Task: estimate the HSE06 ΔSCF on r2SCAN geometries result for a Zn atom (with a share of the trapped electrons; neighbours O at 1.98, 2.17 and 2.20 Å; nearest metal In at 2.58 Å; 1.57 Å from the defect) at an O vacancy holding one H (charge -1; as H on metal; the missing O was bonded to 1 In, 1 Ga and 1 Zn; nearest metals Zn at 1.6 Å, In at 2.0 Å, Ga at 2.5 Å, Zn at 3.1 Å and Zn at 3.5 Å) in amorphous InGaZnO4 cooled from the melt at 270 K/ps (remark: not checked against measurements; a learned potential made the glass; it may ionize in a larger cell; metals trap two of the electrons, and in HSE06 such forms are almost never as stable as charge +1; includes a lasting rearrangement of the glass; without the cell's charged background, about 0.2 eV higher per unit of positive charge).
Answer: core-electron binding energy shift ΔCEBE of Zn 2p from the Zn mean in the defect-free film -0.08 eV